With r2SCAN on HSE06 geometries, we obtain for Nb on Hf's site next to interstitial N in monoclinic HfO2 (P21/c) (charge -1, spin 1/2, about C1 symmetry, nucleus: Nb with 7 O at 2.00 to 2.33 Å and 1 N at 2.10 Å, part of the defect and with the most spin) (remark: transition-metal guests' couplings missed their lab check; this charge is never the stable one; the orbital term is left out, and may be large; in a test radical the isotropic part was over 25% off the all-electron value) an anisotropic hyperfine constant b of ⁹³Nb (A∥ = a + 2b) of -81.4 MHz.